Simulation summary

dissociation of adsorbed CH3CCH2 into adsorbed CH3CCH and H on Ni/Si-terminated NiSi(010) (b < a < c setting) | harmonic transition-state theory on r2SCAN+rVV10//rev-vdW-DF2 (remark: the same calculation in rev-vdW-DF2 missed its lab check on barriers) | log10 of the forward rate constant in s⁻¹ at 200 °C 6.9 | log10 of the forward rate constant in s⁻¹ at 300 °C 8.0 | log10 of the forward rate constant in s⁻¹ at 400 °C 8.8 | log10 of the reverse rate constant in s⁻¹ at 300 °C, per site at unit coverages 4.6
transition state of the gas-phase abstraction Ti(N(CH3)2)2Cl2 + SiCl3 → Ti(N(CH3)2)2Cl + SiCl4, along the doublet reaction coordinate | ωB97X-D3(BJ) | net spin population on the first reactant fragment 0.77
fluorinated (10-10) facet of wurtzite-phase ZnO carrying 11.9 F per square nanometre, ligand transfer F* + CF3COOH → CF3COO* + HF, which hands CF3COO to a top Zn atom (originally bonded to 4 F and 1 O), surface area of 1.34 nm² per cell | r2SCAN+rVV10 (remark: the product has a lower form; the surface is metastable, as it has a lower form) | product-state length of the new O-Zn bond 1.95 angstrom
SiH3 adsorbed on the F-precovered Si-terminated C54-TiSi2(111) surface (15.4 F/nm²), in-plane cell area 1.36 nm² | RPBE//rev-vdW-DF2 (remark: the same calculation in rev-vdW-DF2 missed its lab check on clean surfaces; the surface itself rearranges; the layer rearranges into a lower form than its reference; the layer has a lower arrangement that the search missed; may include a further rebuilding of the surface) | ΔE_form (ref. SiH4(g) and H2(g)) 1.21 eV | adsorption energy penalty vs. the clean surface (positive = weaker binding) 1.19 eV
Si diffusion along the bcc Mo Σ5[001](210) STGB | DFT (r2SCAN) (remark: this method missed its lab check) | Q = E_f + Em along [001] (E_f = 0 if no defect must form) 2.85 eV
free-standing (001) slab of monoclinic (P21/c) ZrO2 with 6 cation layers, dopants in the second cation layer: 2 Nd for Zr and 1 O vacancy in a bare 2×1 cell of 54 Å² | r2SCAN+rVV10 (remark: not checked against measurements; includes a lasting rearrangement of the host) | mean CN_eff(Nd) 6.35 | ⟨d_bond⟩ of Nd 2.390 angstrom | average net Bader charge per Nd atom 2.19 e | smallest neodymium–neodymium spacing 4.71 angstrom | minimum Nd–oxygen vacancy separation 1.99 angstrom | average change in host bond vectors far from the dopant sites 0.02 angstrom
Ti(NMe2)4 adsorbed on bare GaAs(110), molecular adsorption, coverage 0.74 nm⁻² | rev-vdW-DF2//r2SCAN+rVV10 (remark: the same calculation in r2SCAN+rVV10 missed its lab check) | adsorption energy, negative when adsorption is favourable -1.04 eV
am-SiO2 with a surface OH concentration of 4.1 per nm², Sb atom (in C2H5OSb; bonded to O, and to 2 O of the surface) of the adsorbed product of the step O-H* + O-Sb(OEt)2* → (O)2Sb(OEt)* + EtOH (earlier: Sb(OEt)3 binds at O-H and loses OEt as EtOH), adsorbed at a surface density of 0.69 × 10¹⁴ per cm² | r2SCAN ΔSCF on r2SCAN+rVV10 geometries (remark: its lab check passed, but had no case like this; one small patch, and a learned potential made the glass; the surface is metastable, as it has a lower form; its calibration, in a metal, may not carry over; the product may have lower forms; less sure, as electrons probably drifted into a level that the hole pulls down) | Sb 3d5/2 core ionization energy (relative to the vacuum level of the surface with no adsorbate, calibrated using one experimental peak) 536.39 eV